the reaction SiH2N(C(CH3)(NCH(CH3)2))(CH(CH3)2)* → SiHN(C(CH3)(NCH(CH3)2))(CH(CH3)2)* + H* on Si-terminated CoSi2(111); RPBE//rev-vdW-DF2 (remark: not checked against measurements); reaction energy (each species adsorbed separately): -0.12 eV
hydroxylated monoclinic ZrO2(-111), with 4.5 bridging OH per nm², reaction [C4H8O]H* + Ru(EtCp)2 → [C4H8O]Ru(EtCp)* + EtCpH (Ru(EtCp)2 = bis(ethylcyclopentadienyl)ruthenium) at a full inhibitor layer of butanal (bound by butanal + H* → C4H9O*; 3.0 per nm²), less one molecule per cell,, 1.33 nm² cell; HSE06-D3(BJ)//r²SCAN+rVV10 (remark: not checked against measurements); reaction energy (from the separated reactants to the adsorbed products): 1.46 eV
β-Si3N4(0001) with 6.0 OH and 6.0 NH per nm², carrying the product of Mo(CO)6 → Mo(CO)5* + CO, reaction Mo(CO)5* + H2 → Mo(CO)5(H2) (which leaves the surface), 1.50 nm² cell; rev-vdW-DF2//r²SCAN+rVV10 (remark: not checked against measurements; the slab has a lower form); reaction energy (from the separated reactants to the adsorbed products): -0.04 eV; reaction energy (from the separated reactants to the separated products): 0.40 eV; desorption energy of the gaseous product: 0.44 eV
bare Co(0001), reaction [C2H3O2]* + MoO2Cl2 → Cl* + [C2H3O2]MoO2Cl* at a full inhibitor layer of acetic acid (bound by AcOH → C2H3O2* + ½ H2; 6.8 per nm²), less one molecule per cell,, 1.47 nm² cell; optB88-vdW//r²SCAN+rVV10 (remark: not checked against measurements); reaction energy (from the separated reactants to the adsorbed products): -1.55 eV
the reaction MoO(NH)(OH)* → MoO(H2O)N* on Mo/N-terminated β-Mo2N(001); optB88-vdW//rev-vdW-DF2 (remark: this method puts whole depositions too far uphill); reaction energy (each species adsorbed separately): 1.01 eV
clean W(110), reaction C7H5O* + H2 → benzaldehyde + H* at a full inhibitor layer of benzaldehyde (bound by benzaldehyde → C7H5O* + ½ H2; 2.0 per nm²), slab cell with a surface area of 1.48 nm²; RPBE//r²SCAN+rVV10 (remark: r2SCAN+rVV10 missed its lab check on layers' densities and losses); reaction energy (from the separated reactants to the adsorbed products): -0.63 eV; reaction energy (from the separated reactants to the separated products): 1.21 eV; desorption energy of the gaseous product: 1.84 eV
loss of one H atom from adsorbed SiH2Br to the Mo(321) surface, leaving SiHBr* and H*; optB88-vdW//rev-vdW-DF2 (remark: not checked against measurements); reaction energy (each species adsorbed separately): -0.71 eV
clean Ru(0001), reaction Ru(chd)(CO)3 → Ru(chd)(CO)2* + CO* (Ru(chd)(CO)3 = tricarbonyl(1,3-cyclohexadiene)ruthenium) at a full inhibitor layer of butanethiol (bound by BuSH → C4H9S* + ½ H2; 5.7 per nm²), slab cell with a surface area of 1.57 nm²; optB88-vdW//r²SCAN+rVV10 (remark: not checked against measurements; a spectator ligand has slipped on or left its metal; the inhibitors move aside, over an unknown barrier); reaction energy (from the separated reactants to the adsorbed products): 1.17 eV
amorphous Si2N2O substrate exposing 1.7 NH2, 3.4 OH and 3.4 NH sites per square nanometer, reaction N-H* + Ru(tmm)(CO)3 → N-Ru(CO)3(tmm·H)* (Ru(tmm)(CO)3 = tricarbonyl(trimethylenemethane)ruthenium), slab cell with a surface area of 1.18 nm²; rev-vdW-DF2//r²SCAN+rVV10 (remark: not checked against measurements; its edge-sharing tetrahedra may be unusually reactive; one patch of a glass that a learned potential made; the slab has a lower form); reaction energy (from the separated reactants to the adsorbed products): 0.28 eV
Rh(CH2CHCH2)(CO)2 dissociation into Rh(CH2CHCH2)(CO) and CO on the Si-terminated (011) surface of MnP-type RhSi (lattice axes b < a < c); RPBE//rev-vdW-DF2 (remark: this method puts whole depositions too far uphill); reaction energy (each species adsorbed separately): -0.40 eV
breakup of surface-bound CH3OH into surface-bound CH3O and H fragments on (021)-oriented, Si-terminated C49 TiSi2 (crystal axes chosen so that a < c < b); r²SCAN+rVV10//rev-vdW-DF2 (remark: not checked against measurements); reaction energy (each species adsorbed separately): -1.61 eV
reaction Sc(Cp)* → Sc(cyclo[CCHCHCHCH])* + H* on Al/Sc-terminated Al3Sc(111) precovered with 13.8 Al per nm², lateral cell area: 1.16 nm²; rev-vdW-DF2 (remark: this method puts whole depositions too far uphill; the surface itself rearranges); reaction energy (each species adsorbed separately): 0.44 eV
dissociation of adsorbed Rh(cyclo[C(CHCH3)CHCHCHCH]) into Rh* and cyclo[C(CHCH3)CHCHCHCH]* on Rh(111); r²SCAN+rVV10//rev-vdW-DF2 (remark: this method puts whole depositions too far uphill; the slab's lower magnetic state isn't used); reaction energy (each species adsorbed separately): 0.01 eV
amorphous MoO3 slab with a surface OH density of 4.1 per nm², modeling the native oxide on molybdenum, reaction O-H* + HfCl4 → O-HfCl3* + HCl at a full inhibitor layer of 3-hexyne (bound by hexyne + H* → C6H11*; 2.7 per nm²), less one molecule per cell,, slab cell with a surface area of 1.46 nm²; HSE06-D3(BJ)//r²SCAN+rVV10 (remark: not checked against measurements; a surface atom is drawn up, over an unknown barrier; one patch of a glass that a learned potential made); reaction energy (from the separated reactants to the separated products): -0.07 eV
bond cleavage in adsorbed AlH(N(CH3)2) yielding the adsorbates AlH and N(CH3)2 on aluminum-terminated Al3Ti(110); optB88-vdW//rev-vdW-DF2 (remark: this method puts whole depositions too far uphill); reaction energy (each species adsorbed separately): 0.30 eV
elementary step cyclo[CH2CH2CH2CH2CH2CH2]* → cyclo[CH2CH2CH2CH2CH2CH]* + H* on the N/Ti-terminated TiN(100) surface; optB88-vdW//rev-vdW-DF2 (remark: not checked against measurements); reaction energy (each species adsorbed separately): 1.00 eV
a-Al2O3 (7.2 OH/nm²), reaction RuCpEt(CO)2 → Ru(C5H5)Et(CO)* + CO (RuCpEt(CO)2 = dicarbonyl(cyclopentadienyl)(ethyl)ruthenium), slab cell with a surface area of 1.11 nm²; r²SCAN+rVV10 (remark: not checked against measurements; one patch of a glass that a learned potential made; the slab has a lower form); reaction energy (from the separated reactants to the adsorbed products): 0.53 eV; reaction energy (from the separated reactants to the separated products): 0.85 eV; reaction energy (from the separated reactants to the separated products, with the surface annealed): 0.73 eV; desorption energy of the gaseous product: 0.32 eV
organosilicate glass (SiCOH) with two methyl groups to three Si (modelled as Si27C18O45H54), reaction Si-CH3 + NH3 → Si-NH2 + CH4 of one molecule with one Si-CH3 bond, at one 1.84 Å bond picked as typical, with the attacked Si bonded to 3 O and 1 C, and the leaving C to 3 H and 1 Si at angles of 109°, 111° and 113° to the bond; rev-vdW-DF2 on r²SCAN+rVV10 geometries (remark: the same calculation in r2SCAN+rVV10 missed its lab check on reaction energies; the glass is a bond-switching model); reaction energy (from the free gas and the empty glass, with the by-product removed to the gas, negative if favourable): -0.65 eV
methylated a-SiO2 representing SiOCH, with surface densities of 2.8 nm⁻² for Si-CH3 and 1.4 nm⁻² for OH, reaction OH* + OctSH → C8H17S* + H2O (OctSH = 1-octanethiol), slab cell with a surface area of 2.90 nm²; ωB97M-V//r²SCAN+rVV10 (remark: not checked against measurements; one patch of a glass that a learned potential made; the slab may have a lower form); reaction energy (from the separated reactants to the adsorbed products): -0.13 eV; reaction energy (from the separated reactants to the separated products): 0.02 eV; desorption energy of the gaseous product: 0.15 eV
surface reaction CoH(PF2)(PF3)_ads → CoH(PF2)_ads + PF3_ads at the Al/Co-terminated (110) surface of CoAl; rev-vdW-DF2 (remark: this method puts whole depositions too far uphill); reaction energy (each species adsorbed separately): -0.02 eV
otherwise H-covered Si(110), reaction F* + H* → HF(g) (recombinative desorption) at two bonded surface atoms (Ge-F and Ge-H), 1.25 nm² cell; HSE06-D3(BJ)//r²SCAN+rVV10 with a CCSD(T) cluster correction (remark: not checked against measurements); reaction energy (to the separated products): 1.80 eV; reaction energy (to the adsorbed products, before desorption): 1.63 eV; desorption energy of the gaseous product: 0.17 eV
a-HfO2 (6.7 OH/nm²), reaction Hf(NMe2)4 → HfC8H24N4(H)* (in which the surface's O-H bond parts, with what it took from the surface in brackets; Hf(NMe2)4 = tetrakis(dimethylamido)hafnium) at a full inhibitor layer of butylamine (bound by BuNH2 + OH* → C4H10N* + H2O; 4.2 per nm²), less one molecule per cell,, slab cell with a surface area of 1.19 nm²; ωB97M-V//r²SCAN+rVV10 (remark: not checked against measurements; one patch of a glass that a learned potential made); reaction energy (from the separated reactants to the adsorbed products): -1.19 eV
loss of one I atom from adsorbed AlI2 to the Cu(111) surface, leaving AlI* and I*; r²SCAN+rVV10//rev-vdW-DF2 (remark: this method puts whole depositions too far uphill); reaction energy (each species adsorbed separately): -0.19 eV
reaction Ir(MeCp)(chd)* + O* → Ir(chd)* + cyclo[C(CH3)(O)CHCHCHCH]* on Ir(211), chd: 1,3-cyclohexadiene; r²SCAN+rVV10//rev-vdW-DF2 (remark: this method puts whole depositions too far uphill); reaction energy (each species adsorbed separately): -0.54 eV
the reaction Ta(CH3C(CH2)CH3)Cl4* → TaCl4* + CH3C(CH2)CH3* on Al-terminated Al3Ta(110); optB88-vdW//rev-vdW-DF2 (remark: this method puts whole depositions too far uphill; the program warned about an electronic state); reaction energy (each species adsorbed separately): -0.80 eV
carbon-depositing step CCN* → CN* + C* on silicon-terminated Mo3Si(110); rev-vdW-DF2 (remark: not checked against measurements); reaction energy (each species adsorbed separately): 0.94 eV
P-doped amorphous SiO2 (PSG) with eight Si atoms for every P atom (simulation cell Si32P4O74), reaction P-O + H2O → P-OH + H-O of one molecule with one P-O bond, at one 1.58 Å bond picked for a low transition state and for a low product, with the attacked P bonded to 4 O, and the leaving O to 1 P and 1 Si at an angle of 147° to the bond; r²SCAN on r²SCAN+rVV10 geometries (remark: the same calculation in r2SCAN+rVV10 missed its lab check on reaction energies; the glass is a bond-switching model; other bonds change too); reaction energy (from the free gas and the empty glass, negative if favourable): -0.62 eV
dissociation of adsorbed CH2 into CH* and H* on Si-terminated NiSi2(111); optB88-vdW//rev-vdW-DF2 (remark: not checked against measurements); reaction energy (each species adsorbed separately): 0.45 eV
hydrogen-covered silicon (001)-2×1 surface with its in-plane lattice parameter changed by −3.0%, reaction H* + H* → H2(g) (recombinative desorption) at the two atoms of one dimer (Si-H and Si-H), lateral cell area of 2.22 nm²; rev-vdW-DF2//r²SCAN+rVV10 (remark: not checked against measurements); reaction energy (to the separated products): 1.94 eV; reaction energy (to the adsorbed products, before desorption): 1.87 eV; desorption energy of the gaseous product: 0.07 eV
clean (110) face of InAs, reaction Zn (adatom) + In (top layer) → Zn (top layer) + In (adatom) (an adatom's exchange into the top layer), lateral cell area of 1.57 nm²; rev-vdW-DF2//r²SCAN+rVV10 (remark: not checked against measurements); reaction energy: -0.35 eV
otherwise H-covered diamond(001)-2×1, reaction CH3* → CH2* + H* (decomposition of an adsorbed fragment; the group's H moves to a surface C atom that is bonded to its site) at the two atoms of one dimer (C-CH3 and bare C), lateral cell area of 1.01 nm²; RPBE//r²SCAN+rVV10 (remark: not checked against measurements); reaction energy: -0.21 eV
SiBr3I(a) → SiBr2I(a) + Br(a) on the Si-terminated (112) face of the tetragonal polymorph of WSi2; rev-vdW-DF2 (remark: not checked against measurements; an adsorbate has partly split); reaction energy (each species adsorbed separately): -1.20 eV